Simulation summary

At the r2SCAN (VASP) level, oxygen adsorbed on Zr(0001) after dosing 1 L O2 at 400 K shows an adsorption energy of the last-adsorbed oxygen atoms of -6.31 eV and an E_ads,avg(O) of -6.31 eV. At the PET-MAD (a learned potential) level, oxygen adsorbed on Rh(111) after dosing 3 L O2 at 300 K shows an adsorption energy of the last-adsorbed oxygen atoms of -2.03 eV and an E_ads,avg(O) of -2.63 eV. At the r2SCAN (VASP, hop ceiling: 10) level, oxygen on W(110), after 100 L of O2 at 350 K shows an adsorption energy of the last-adsorbed oxygen atoms of -3.91 eV and an E_ads,avg(O) of -4.10 eV.